Crystal	Symmetry	Case	Method	net μ$_{spin}$ per cell [μ_B]	Maximum local spin moment [μ_B]
stannite-type Cu$_{2}$CdGeTe$_{4}$	-	substitutional Co impurity at the Cu site (Co$_{\mathrm{Cu}}$), sublattice concentration 1/8	DFT-PBEsol	1.936	1.509
LaTiP2O8	C2	Cl substituting for O (site 4 of 4), 1 in 32	DFT-r2SCAN	5	1.124